Relaxed structures from a DFT study of an ordered monolayer of the thiol C12H10S (R-SH → RS* + H*, R = biphenyl-4-yl, H* on a surface anion) on bare GaN(10-10)

They can include metastable forms, forms that only their symmetry keeps from distorting, and reference structures, such as a clean host or a free molecule. Many lattices were held, and may come from another functional. Learned potentials proposed many of the starting structures, and made any amorphous part.

A slab (24 C, 24 Ga, 20 H, 24 N and 2 S atoms), relaxed in rev-vdW-DF2 with the first 24 atoms held:
94
Lattice="-8.053 1.5158 0 -0.3234 -6.0632 0 0 0 42" pbc="T T F"
N -2.652 -5.104 1
N -7.912 -2.072 1
N -5.12 -0.557 1
Ga -7.057 -3.647 1.248
Ga -4.265 -2.131 1.248
Ga -1.473 -0.616 1.248
Ga -1.551 -3.802 1.797
Ga -6.812 -0.77 1.797
Ga -4.02 0.746 1.797
N -5.271 -3.609 1.881
N -2.479 -2.093 1.881
N -7.74 0.939 1.881
N -1.259 -4.341 3.729
N -6.519 -1.309 3.729
N -3.727 0.207 3.729
Ga -0.334 -6.043 3.779
Ga -5.595 -3.012 3.779
Ga -2.803 -1.496 3.779
Ga -2.953 -4.549 4.622
N -6.677 -4.348 4.649
N -3.885 -2.832 4.649
Ga -8.214 -1.517 4.622
N -1.093 -1.316 4.649
Ga -5.422 -0.001 4.622
N -2.651 -5.089 6.523
Ga -6.989 -3.778 6.505
Ga -4.181 -2.279 6.519
N -7.937 -2.073 6.483
Ga -1.404 -0.744 6.514
N -5.104 -0.556 6.479
N -5.29 -3.611 7.408
Ga -6.819 -0.753 7.354
N -7.755 0.97 7.448
Ga -1.563 -3.772 7.465
N -2.481 -2.051 7.452
Ga -4.026 0.748 7.454
N -6.507 -1.346 9.149
Ga -0.338 -6.037 9.289
Ga -5.519 -3.036 9.266
Ga -2.847 -1.531 9.336
N -3.734 0.209 9.349
N -1.246 -4.33 9.371
N -6.657 -4.385 10.176
N -3.913 -2.801 10.194
Ga -8.138 -1.481 10.167
N -1.076 -1.338 10.192
Ga -5.461 -0.077 10.178
Ga -3.022 -4.446 10.314
H -6.801 -4.076 11.15
H -1.22 -1.044 11.173
S -6.516 -1.307 12.033
S -2.654 -5.342 12.403
H -3.7 -2.5 12.506
H -5.792 -4.842 13.067
C -7.048 -0.249 13.349
C -3.597 -2.91 13.516
C -3.132 -4.223 13.696
C -6.334 0.916 13.665
H -0.636 -3.062 13.928
C -8.118 -0.643 14.162
H -4.28 -1.11 14.434
C -3.941 -2.132 14.623
C -6.995 -4.407 14.796
C -3.026 -4.72 15.005
H -6.381 -3.533 15.028
H -2.352 0.322 15.164
C -0.39 -1.41 15.288
C -7.72 1.26 15.649
C -3.835 -2.615 15.944
H -1.228 -1.755 15.896
H -5.176 -0.211 16.009
C -3.362 -3.932 16.097
H -7.133 -2.324 16.422
C -8.344 -4.066 16.901
C -4.872 -0.567 16.995
H -3.266 -4.377 17.088
C -4.188 -1.79 17.127
C -7.773 -2.806 17.162
H -1.269 -1.048 17.744
C -0.804 -0.072 17.891
H -6.013 -4.888 17.967
C -5.174 0.222 18.106
C -3.845 -2.201 18.433
C -8.006 -2.139 18.364
H -7.529 -1.172 18.539
H -3.301 -3.133 18.591
C -1.371 -5.464 19.089
C -0.779 -4.223 19.337
C -4.827 -0.202 19.39
C -4.168 -1.425 19.545
H -1.705 0.141 19.831
H -0.959 -3.701 20.28
H -5.071 0.414 20.259
H -3.89 -1.777 20.543

A slab (24 C, 24 Ga, 20 H, 24 N and 2 S atoms), relaxed in rev-vdW-DF2 with the first 24 atoms held:
94
Lattice="8.3763 4.5474 0 -2.4687 4.5474 0 0 0 42" pbc="T T F"
N 0.464 2.475 1
N 3.256 3.991 1
N 6.048 5.507 1
Ga 1.319 0.9 1.248
Ga 4.111 2.416 1.248
Ga 6.903 3.932 1.248
Ga -1.228 2.262 1.797
Ga 1.564 3.777 1.797
Ga 4.356 5.293 1.797
N -2.155 3.97 1.881
N 0.637 5.486 1.881
N 3.429 7.002 1.881
N -0.935 1.723 3.729
N 1.857 3.239 3.729
N 4.649 4.754 3.729
Ga -0.011 0.02 3.779
Ga 2.781 1.536 3.779
Ga 5.573 3.052 3.779
Ga 0.163 3.03 4.622
Ga 2.955 4.546 4.622
N -0.769 4.747 4.649
Ga 5.747 6.062 4.622
N 2.023 6.263 4.649
N 4.815 7.778 4.649
Ga 1.402 0.764 6.514
Ga 4.179 2.278 6.518
N 0.48 2.486 6.485
Ga 6.974 3.797 6.506
N 3.251 3.999 6.521
N 6.028 5.5 6.48
Ga 4.352 5.31 7.447
Ga 7.14 6.822 7.363
N 6.204 8.529 7.406
Ga 1.549 3.794 7.461
N 0.629 5.519 7.452
N 3.416 7.028 7.451
N 7.444 6.235 9.173
Ga 2.728 1.483 9.339
Ga 5.574 3.049 9.282
Ga -2.409 4.567 9.277
N 4.661 4.765 9.338
N 1.838 3.224 9.356
Ga 0.039 3.069 10.136
N -0.783 4.736 10.216
Ga 5.808 6.087 10.211
N 2.025 6.253 10.176
N 4.824 7.765 10.168
Ga 2.942 4.544 10.274
H 1.843 6.569 11.144
H 4.708 8.102 11.136
S 7.234 6.124 12.091
S 3.639 3.971 12.363
H 0.821 5.186 12.481
H 4.409 6.704 12.85
C 1.31 5.166 13.46
C 6.477 6.934 13.471
C 2.577 4.592 13.637
C 5.091 7.098 13.608
H 2.14 1.652 14.371
H 0.024 2.734 14.4
C -1.059 2.834 14.501
C 0.638 5.721 14.552
C 4.565 7.696 14.75
H 3.479 7.767 14.842
C 3.095 4.504 14.939
H 4.046 3.995 15.102
C -1.596 3.423 15.64
C 1.18 5.698 15.849
C 5.393 8.143 15.795
C 2.409 5.036 16.02
H 5.6 5.105 16.043
H 0.962 1.55 16.253
H -0.912 3.773 16.416
C 2.981 1.787 17.004
C 7.288 4.173 17.029
H 2.825 4.908 17.022
C 6.078 4.889 17.001
C 1.585 1.934 17.064
H 2.363 6.783 18.043
C 3.741 2.288 18.079
H 4.562 5.918 18.13
C 0.973 2.534 18.162
H -0.116 2.596 18.199
C 5.5 5.363 18.177
H 6.393 8.002 18.328
C 5.45 8.546 18.274
C 3.128 2.901 19.171
C 1.738 3.025 19.221
C 7.345 4.48 19.45
C 6.125 5.156 19.409
H 3.747 3.299 19.979
H 1.253 3.506 20.074
H 5.668 5.534 20.327
H 7.858 4.325 20.403

A slab (24 C, 24 Ga, 20 H, 24 N and 2 S atoms), relaxed in rev-vdW-DF2 with the first 24 atoms held:
94
Lattice="8.3763 4.5474 0 -2.4687 4.5474 0 0 0 42" pbc="T T F"
N 0.464 2.475 1
N 3.256 3.991 1
N 6.048 5.507 1
Ga 1.319 0.9 1.248
Ga 4.111 2.416 1.248
Ga 6.903 3.932 1.248
Ga -1.228 2.262 1.797
Ga 1.564 3.777 1.797
Ga 4.356 5.293 1.797
N -2.155 3.97 1.881
N 0.637 5.486 1.881
N 3.429 7.002 1.881
N -0.935 1.723 3.729
N 1.857 3.239 3.729
N 4.649 4.754 3.729
Ga -0.011 0.02 3.779
Ga 2.781 1.536 3.779
Ga 5.573 3.052 3.779
Ga 0.163 3.03 4.622
Ga 2.955 4.546 4.622
N -0.769 4.747 4.649
Ga 5.747 6.062 4.622
N 2.023 6.263 4.649
N 4.815 7.778 4.649
Ga 1.395 0.768 6.506
Ga 4.191 2.285 6.518
N 0.479 2.487 6.48
Ga 6.969 3.787 6.514
N 3.252 3.999 6.518
N 6.029 5.499 6.487
Ga -1.234 2.275 7.368
Ga 1.553 3.79 7.446
N -2.157 3.99 7.397
N 0.625 5.512 7.448
Ga 4.348 5.312 7.463
N 3.405 7.025 7.455
N -0.906 1.701 9.182
Ga 2.791 1.538 9.28
N 1.841 3.233 9.331
Ga 3.178 7.61 9.346
Ga 5.858 9.054 9.264
N 4.667 4.755 9.359
N -0.764 4.731 10.138
Ga 5.776 6.183 10.126
Ga 0.113 2.997 10.222
N 2.036 6.25 10.188
N 4.837 7.783 10.209
Ga 2.96 4.545 10.285
H -1.02 5.03 11.091
H 1.877 6.577 11.157
S -0.672 1.826 12.1
S 3 3.597 12.356
H -0.264 4.742 12.707
H 4.112 6.427 12.695
C -0.804 2.819 13.563
C -0.597 4.203 13.593
C 3.604 6.074 13.6
C 3.016 4.8 13.654
H 4.037 7.893 14.642
H 1.863 1.448 14.743
C 3.551 6.916 14.714
C -1.107 2.163 14.768
C 2.397 4.397 14.847
C -0.754 4.916 14.775
H 7.165 5.623 14.775
H 1.896 3.43 14.891
C 2.929 6.52 15.914
C -1.228 2.882 15.956
C -1.085 4.282 15.984
H 5.438 4.714 16.011
C 2.362 5.234 15.95
H 2.547 2.121 16.641
H 1.837 4.889 16.843
H 6.981 6.88 16.884
C 5.386 4.246 16.997
C 2.862 7.392 17.105
C -1.25 5.058 17.233
C 1.869 1.747 17.41
H 5.344 6.134 18.024
C 5.323 5.05 18.132
H 5.742 8.215 18.154
C -2.079 4.6 18.273
C 2.719 6.841 18.393
H 2.678 5.758 18.515
C 1.693 2.494 18.573
H 2.228 3.439 18.692
C 0.219 0.797 19.439
C 5.19 4.487 19.402
C 5.123 3.099 19.528
C 0.865 2.026 19.594
H 7.933 4.969 20.221
H 5.131 5.131 20.284
H 0.721 2.616 20.502
H 2.542 7.184 20.512

A slab (12 C, 16 Ga, 10 H, 16 N and 1 S atoms), relaxed in rev-vdW-DF2 with the first 16 atoms held:
55
Lattice="0.3234 6.0632 0 -5.2608 3.0316 0 0 0 42" pbc="T T F"
N -4.797 5.507 1
N -2.005 7.022 1
Ga -3.942 3.932 1.248
Ga -1.15 5.448 1.248
Ga -1.228 2.262 1.797
Ga -3.697 6.809 1.797
N -2.155 3.97 1.881
N -4.624 8.518 1.881
N -0.935 1.723 3.729
N -3.404 6.27 3.729
Ga -0.011 0.02 3.779
Ga -2.48 4.567 3.779
N -3.561 3.231 4.649
N -0.769 4.747 4.649
Ga -5.098 6.062 4.622
Ga -2.306 7.578 4.622
Ga -3.871 3.799 6.51
Ga -1.072 5.304 6.52
N -4.791 5.521 6.494
N -2.016 7.015 6.495
Ga -1.247 2.289 7.377
N -2.188 4.005 7.445
N -4.618 8.532 7.425
Ga -3.7 6.819 7.452
N -0.919 1.698 9.182
Ga -2.436 4.572 9.338
Ga 0.293 6.029 9.286
N -3.411 6.264 9.406
Ga 0.027 3.105 10.127
Ga -2.556 1.528 10.212
N -3.56 3.204 10.179
N -0.774 4.776 10.202
H -3.724 3.491 11.157
S -1.174 1.788 12.153
H -0.62 4.578 12.889
C -2.044 2.966 13.161
C -1.517 4.241 13.412
H -3.348 7.66 13.597
C -3.248 2.59 13.78
C -2.16 5.092 14.307
H -1.731 6.082 14.482
C -3.886 3.454 14.667
C -3.345 4.717 14.967
H -4.794 3.112 15.172
H -0.746 1.967 15.507
C -3.979 5.611 15.961
C -0.114 2.597 16.137
H -2.109 6.45 16.667
C -3.199 6.468 16.76
C -0.709 3.45 17.066
H -1.797 3.464 17.165
C -3.793 7.32 17.689
C 0.079 4.304 17.844
H -3.167 7.973 18.303
H -0.388 4.976 18.568

A slab (12 C, 16 Ga, 10 H, 16 N and 1 S atoms), relaxed in rev-vdW-DF2 with the first 16 atoms held:
55
Lattice="5.5842 3.0316 0 -2.4687 4.5474 0 0 0 42" pbc="T T F"
N 0.464 2.475 1
N 3.256 3.991 1
Ga 1.319 0.9 1.248
Ga 4.111 2.416 1.248
Ga -1.228 2.262 1.797
Ga 1.564 3.777 1.797
N -2.155 3.97 1.881
N 0.637 5.486 1.881
N -0.935 1.723 3.729
N 1.857 3.239 3.729
Ga -0.011 0.02 3.779
Ga 2.781 1.536 3.779
Ga 0.163 3.03 4.622
Ga 2.955 4.546 4.622
N -0.769 4.747 4.649
N 2.023 6.263 4.649
Ga 1.392 0.761 6.512
Ga 4.187 2.276 6.518
N 0.462 2.477 6.494
N 3.256 3.997 6.502
Ga -1.229 2.289 7.419
Ga 1.547 3.794 7.412
N -2.164 4 7.437
N 0.616 5.507 7.429
N -0.915 1.716 9.305
N 1.856 3.218 9.288
Ga 0.356 6.075 9.31
Ga 3.077 7.556 9.321
Ga 2.889 4.664 9.994
N -0.759 4.714 10.152
N 2.01 6.266 10.199
Ga 0.175 3.02 10.264
H -0.913 5.071 11.113
H 3.484 6.216 12.309
S 0.829 2.46 12.366
C 3.679 5.411 13.021
C -0.613 1.859 13.194
H 1.646 5.423 13.65
C 2.626 4.974 13.827
C -0.424 0.869 14.167
H 0.565 0.428 14.294
C 2.814 4.025 14.85
H 0.182 4.806 14.805
C 4.11 3.489 14.975
C 0.41 4.105 15.611
H 4.314 2.718 15.72
C 1.72 3.612 15.763
H -1.615 4.134 16.336
C -0.615 3.721 16.473
C 1.949 2.72 16.83
H 2.943 2.304 17.002
C -0.369 2.828 17.516
C 0.924 2.331 17.69
H -1.178 2.521 18.184
H 1.141 1.629 18.498

A slab (12 C, 16 Ga, 10 H, 16 N and 1 S atoms), relaxed in rev-vdW-DF2 with the first 16 atoms held:
55
Lattice="0.3234 6.0632 0 -5.2608 3.0316 0 0 0 42" pbc="T T F"
N -4.797 5.507 1
N -2.005 7.022 1
Ga -3.942 3.932 1.248
Ga -1.15 5.448 1.248
Ga -1.228 2.262 1.797
Ga -3.697 6.809 1.797
N -2.155 3.97 1.881
N -4.624 8.518 1.881
N -0.935 1.723 3.729
N -3.404 6.27 3.729
Ga -0.011 0.02 3.779
Ga -2.48 4.567 3.779
N -3.561 3.231 4.649
N -0.769 4.747 4.649
Ga -5.098 6.062 4.622
Ga -2.306 7.578 4.622
Ga -3.872 3.802 6.513
Ga -1.068 5.297 6.524
N -4.803 5.519 6.497
N -2.001 7.016 6.488
Ga -1.251 2.273 7.409
N -2.181 3.988 7.441
Ga -3.693 6.835 7.409
N -4.626 8.549 7.443
N -0.943 1.698 9.283
Ga -2.439 4.558 9.328
Ga 0.298 6.046 9.331
N -3.378 6.262 9.281
Ga 0.098 3.151 9.946
N -3.551 3.214 10.196
N -0.767 4.741 10.193
Ga -2.296 7.557 10.29
H -3.708 3.503 11.176
S -1.947 6.867 12.401
H -4.598 7.966 13.065
C -2.793 2.23 13.34
C -4.152 2.496 13.569
H -0.769 2.846 13.802
C -1.831 3.031 13.979
C -4.529 3.5 14.457
H -0.333 0.654 14.614
C -2.218 4.031 14.87
C -3.576 4.271 15.144
H -1.444 4.601 15.392
H -2.399 6.675 15.691
C -3.995 5.282 16.14
C -3.271 6.474 16.319
H -0.441 1.111 16.835
C -5.139 5.074 16.935
C -3.681 7.43 17.248
H -3.44 2.297 17.348
C -0.286 2.997 17.865
C -4.823 7.214 18.023
H -1.175 2.813 18.474
H 0.113 4.934 18.747

A slab (24 C, 40 Ga, 20 H, 40 N and 2 S atoms), relaxed in rev-vdW-DF2 with the first 40 atoms held:
126
Lattice="-2.1454 10.6106 0 -8.053 1.5158 0 0 0 42" pbc="T T F"
N -2.328 0.959 1
N -7.589 3.991 1
N -4.797 5.507 1
N -2.005 7.022 1
N -7.266 10.054 1
Ga -6.734 2.416 1.248
Ga -3.942 3.932 1.248
Ga -1.15 5.448 1.248
Ga -6.411 8.479 1.248
Ga -3.619 9.995 1.248
Ga -1.228 2.262 1.797
Ga -6.489 5.293 1.797
Ga -3.697 6.809 1.797
Ga -8.957 9.841 1.797
Ga -6.165 11.357 1.797
N -4.948 2.455 1.881
N -2.155 3.97 1.881
N -7.416 7.002 1.881
N -4.624 8.518 1.881
N -9.885 11.549 1.881
N -0.935 1.723 3.729
N -6.196 4.754 3.729
N -3.404 6.27 3.729
N -8.665 9.302 3.729
N -5.873 10.818 3.729
Ga -0.011 0.02 3.779
Ga -5.272 3.052 3.779
Ga -2.48 4.567 3.779
Ga -7.74 7.599 3.779
Ga -4.948 9.115 3.779
Ga -2.63 1.514 4.622
N -6.354 1.715 4.649
N -3.561 3.231 4.649
Ga -7.89 4.546 4.622
Ga -5.098 6.062 4.622
N -8.822 6.263 4.649
Ga -2.306 7.578 4.622
N -6.03 7.778 4.649
N -3.238 9.294 4.649
Ga -7.567 10.609 4.622
N -2.334 0.955 6.491
Ga -6.659 2.272 6.523
Ga -3.863 3.793 6.514
N -7.594 3.995 6.5
Ga -1.074 5.308 6.521
N -4.793 5.51 6.489
N -2.003 7.028 6.503
Ga -6.341 8.346 6.513
Ga -3.536 9.853 6.521
N -7.269 10.061 6.499
Ga -4.034 0.769 7.422
Ga -1.248 2.265 7.405
N -4.95 2.487 7.428
N -2.172 3.987 7.446
Ga -6.49 5.322 7.396
Ga -3.712 6.828 7.41
N -7.427 7.033 7.441
N -4.646 8.537 7.424
Ga -8.965 9.875 7.427
N -9.902 11.58 7.439
N -0.939 1.692 9.31
Ga -5.311 2.984 9.31
Ga -2.425 4.563 9.329
N -6.171 4.738 9.264
N -3.4 6.243 9.29
Ga -7.765 7.566 9.329
Ga -4.908 9.123 9.295
N -8.652 9.291 9.317
N -5.875 10.814 9.282
Ga -10.163 12.106 9.383
Ga -7.945 4.665 9.948
Ga -2.381 7.698 10.005
N -6.008 7.755 10.129
Ga -2.65 1.511 10.158
N -6.358 1.743 10.222
N -3.548 3.206 10.179
Ga -5.103 6.055 10.208
N -8.814 6.258 10.226
N -3.252 9.297 10.198
Ga -7.617 10.702 10.222
H -3.738 3.532 11.143
H -6.145 8.096 11.096
H -4.089 10.458 11.914
S -4.917 5.345 12.349
S -6.984 9.98 12.325
C -2.409 0.744 12.363
H -2.011 5.459 12.584
C -3.798 0.738 12.679
H -0.479 1.596 12.821
C -1.559 1.706 12.97
C -3.822 6.579 13.017
C -2.438 6.342 13.068
C -4.323 1.827 13.393
H -7.515 4.981 13.357
H -5.401 1.887 13.558
C -4.332 7.737 13.624
H -5.401 7.954 13.568
C -2.068 2.687 13.83
C -1.607 7.204 13.785
H -8.597 8.484 13.837
C -3.474 2.77 13.951
C -7.916 5.321 14.314
C -3.489 8.602 14.315
C -2.111 8.345 14.435
H -3.915 3.581 14.534
C -1.193 3.533 14.67
H -3.929 9.474 14.807
H -6.043 6.212 14.874
H -0.331 0.387 15.017
C -7.079 6.036 15.168
C -9.285 10.748 15.23
C -7.476 1.486 15.458
H -7.807 9.222 15.651
C -8.088 10.268 15.793
C -1.663 4.03 15.902
C -6.66 2.316 16.228
H -2.685 3.813 16.222
H -6.948 3.359 16.383
C -7.558 6.523 16.386
C -7.269 11.097 16.558
C -8.886 6.282 16.745
C -5.48 1.818 16.785
H -6.346 10.696 16.988
H -6.899 7.083 17.054
H -4.843 2.464 17.394
H -1.223 5.141 17.694

A slab (24 C, 40 Ga, 20 H, 40 N and 2 S atoms), relaxed in rev-vdW-DF2 with the first 40 atoms held:
126
Lattice="-2.1454 10.6106 0 -8.053 1.5158 0 0 0 42" pbc="T T F"
N -2.328 0.959 1
N -7.589 3.991 1
N -4.797 5.507 1
N -2.005 7.022 1
N -7.266 10.054 1
Ga -6.734 2.416 1.248
Ga -3.942 3.932 1.248
Ga -1.15 5.448 1.248
Ga -6.411 8.479 1.248
Ga -3.619 9.995 1.248
Ga -1.228 2.262 1.797
Ga -6.489 5.293 1.797
Ga -3.697 6.809 1.797
Ga -8.957 9.841 1.797
Ga -6.165 11.357 1.797
N -4.948 2.455 1.881
N -2.155 3.97 1.881
N -7.416 7.002 1.881
N -4.624 8.518 1.881
N -9.885 11.549 1.881
N -0.935 1.723 3.729
N -6.196 4.754 3.729
N -3.404 6.27 3.729
N -8.665 9.302 3.729
N -5.873 10.818 3.729
Ga -0.011 0.02 3.779
Ga -5.272 3.052 3.779
Ga -2.48 4.567 3.779
Ga -7.74 7.599 3.779
Ga -4.948 9.115 3.779
Ga -2.63 1.514 4.622
N -6.354 1.715 4.649
N -3.561 3.231 4.649
Ga -7.89 4.546 4.622
Ga -5.098 6.062 4.622
N -8.822 6.263 4.649
Ga -2.306 7.578 4.622
N -6.03 7.778 4.649
N -3.238 9.294 4.649
Ga -7.567 10.609 4.622
N -2.33 0.958 6.496
Ga -6.664 2.283 6.512
Ga -3.859 3.788 6.524
N -7.599 3.997 6.499
Ga -1.077 5.306 6.521
N -4.794 5.506 6.492
N -2.009 7.028 6.501
Ga -6.333 8.344 6.514
Ga -3.539 9.852 6.519
N -7.266 10.059 6.495
Ga -4.033 0.768 7.416
Ga -1.257 2.288 7.408
N -4.974 2.473 7.426
N -2.169 4.003 7.443
Ga -6.491 5.321 7.398
Ga -3.712 6.818 7.424
N -7.423 7.034 7.431
N -4.637 8.538 7.432
Ga -8.963 9.864 7.41
N -9.891 11.581 7.445
N -0.93 1.69 9.322
Ga -5.209 3.05 9.304
N -6.186 4.736 9.269
N -3.414 6.25 9.309
Ga -7.764 7.559 9.312
Ga -4.897 9.117 9.308
N -8.658 9.291 9.296
Ga -2.175 10.581 9.328
N -5.861 10.808 9.275
Ga -2.473 4.536 9.393
Ga -7.965 4.696 9.935
Ga -2.381 7.686 10.013
Ga -2.703 1.618 10.108
N -6.013 7.763 10.127
N -6.337 1.704 10.167
N -3.569 3.232 10.185
Ga -5.109 6.04 10.242
N -8.823 6.281 10.217
N -3.239 9.298 10.221
Ga -7.551 10.598 10.202
H -6.168 8.071 11.101
H -6.465 1.974 11.153
H -4.202 10.458 12.016
S -5.131 5.445 12.409
S -7.12 10.025 12.35
C -2.512 0.733 12.484
H -2.235 5.483 12.587
C -3.906 0.771 12.736
H -0.59 1.576 12.986
C -1.675 1.696 13.086
C -2.622 6.376 13.089
C -4.003 6.64 13.087
C -4.436 1.869 13.423
H -7.644 5.031 13.451
H -5.516 1.937 13.581
C -4.471 7.79 13.74
H -5.537 8.024 13.724
C -1.751 7.209 13.792
H -8.745 8.465 13.806
C -2.196 2.713 13.902
C -3.597 2.821 13.982
C -8.052 5.352 14.412
C -3.589 8.624 14.423
H -4.044 3.652 14.531
C -2.211 8.346 14.483
C -1.332 3.561 14.751
H -6.185 6.242 14.998
H -3.996 9.49 14.95
H -0.377 0.379 15.143
C -7.224 6.06 15.281
C -9.345 10.721 15.264
C -7.51 1.456 15.537
H -7.873 9.167 15.595
C -8.134 10.212 15.771
C -1.818 4.052 15.978
C -6.656 2.256 16.298
H -2.844 3.833 16.282
H -6.924 3.299 16.488
C -7.717 6.536 16.498
C -7.279 11.011 16.527
C -5.464 1.73 16.801
C -0.998 4.781 16.837
H -6.347 10.588 16.914
H -7.065 7.088 17.179
H -4.796 2.351 17.401
H -1.398 5.15 17.784

A slab (24 C, 40 Ga, 20 H, 40 N and 2 S atoms), relaxed in rev-vdW-DF2 with the first 40 atoms held:
126
Lattice="-13.6372 -1.5158 0 -0.3234 -6.0632 0 0 0 42" pbc="T T F"
N -5.444 -6.62 1
N -13.497 -5.104 1
N -2.652 -5.104 1
N -10.705 -3.588 1
N -7.912 -2.072 1
Ga -12.642 -6.679 1.248
Ga -9.85 -5.163 1.248
Ga -7.057 -3.647 1.248
Ga -4.265 -2.131 1.248
Ga -1.473 -0.616 1.248
Ga -4.343 -5.317 1.797
Ga -12.396 -3.802 1.797
Ga -1.551 -3.802 1.797
Ga -9.604 -2.286 1.797
Ga -6.812 -0.77 1.797
N -10.855 -6.64 1.881
N -8.063 -5.125 1.881
N -5.271 -3.609 1.881
N -13.324 -2.093 1.881
N -2.479 -2.093 1.881
N -4.051 -5.856 3.729
N -12.104 -4.341 3.729
N -1.259 -4.341 3.729
N -9.312 -2.825 3.729
N -6.519 -1.309 3.729
Ga -11.179 -6.043 3.779
Ga -0.334 -6.043 3.779
Ga -8.387 -4.527 3.779
Ga -5.595 -3.012 3.779
Ga -2.803 -1.496 3.779
N -12.261 -7.38 4.649
Ga -5.745 -6.065 4.622
N -9.469 -5.864 4.649
Ga -2.953 -4.549 4.622
N -6.677 -4.348 4.649
Ga -11.006 -3.033 4.622
Ga -0.161 -3.033 4.622
N -3.885 -2.832 4.649
Ga -8.214 -1.517 4.622
N -1.093 -1.316 4.649
Ga -12.567 -6.824 6.515
N -5.444 -6.608 6.507
Ga -9.77 -5.298 6.509
N -13.503 -5.111 6.494
N -2.654 -5.094 6.498
Ga -6.966 -3.798 6.526
N -10.713 -3.584 6.496
Ga -4.193 -2.267 6.526
N -7.907 -2.078 6.488
Ga -1.409 -0.746 6.511
N -10.862 -6.612 7.432
Ga -4.351 -5.278 7.433
N -8.086 -5.114 7.428
Ga -12.422 -3.79 7.389
Ga -1.575 -3.771 7.419
N -5.283 -3.573 7.439
Ga -9.599 -2.262 7.389
N -13.344 -2.077 7.433
N -2.483 -2.053 7.437
Ga -6.824 -0.767 7.428
Ga -13.949 -7.551 9.299
Ga -11.181 -6.089 9.307
N -4.024 -5.862 9.319
Ga -8.321 -4.538 9.306
N -12.101 -4.369 9.304
N -1.258 -4.346 9.278
N -9.301 -2.846 9.259
Ga -2.852 -1.544 9.326
N -6.535 -1.342 9.311
Ga -5.555 -3.045 9.393
Ga -11.073 -2.889 9.922
Ga -5.811 -5.962 10.008
Ga -0.186 -3.028 10.14
N -12.273 -7.371 10.191
N -9.455 -5.875 10.158
N -6.672 -4.361 10.177
Ga -3.005 -4.449 10.219
N -3.886 -2.804 10.228
Ga -8.216 -1.559 10.246
N -1.074 -1.342 10.162
H -9.587 -5.616 11.146
H -1.216 -0.994 11.126
H -13.086 -6.168 11.85
C -13.536 -5.275 12.324
S -2.319 -5.149 12.335
H -5.459 -1.965 12.343
S -8.372 -2.194 12.402
H -11.601 -4.356 12.651
C -1.273 -3.79 12.705
C -12.67 -4.306 12.892
C -5.867 -1.134 12.932
C -7.259 -0.996 13.095
H -4.247 -6.477 13.484
C -1.76 -2.752 13.517
C -5.322 -6.337 13.606
C -13.137 -3.346 13.793
H -2.82 -2.744 13.789
C -8.068 -6.01 13.888
H -9.148 -5.895 14.013
C -0.889 -1.815 14.055
C -5.798 -5.315 14.447
C -12.237 -2.435 14.535
C -7.19 -5.156 14.551
H -10.558 -3.808 14.551
H -0.38 -5.387 14.723
H -1.285 -1.079 14.758
C -10.93 -2.831 14.87
C -13.013 -7.245 14.986
H -7.599 -4.374 15.195
C -4.878 -4.479 15.25
H -6.147 -2.723 15.251
H -3.375 -6.018 15.454
C -5.219 -3.166 15.621
C -10.107 -2.004 15.633
C -12.188 -6.416 15.745
C -3.649 -4.992 15.708
H -9.094 -2.328 15.882
C -10.894 -6.826 16.076
H -12.557 -5.441 16.075
C -4.375 -2.403 16.429
C -2.801 -4.23 16.51
H -10.248 -6.181 16.676
H -4.666 -1.386 16.701
H -1.857 -4.657 16.861
C -3.162 -2.931 16.879
H -2.504 -2.334 17.515
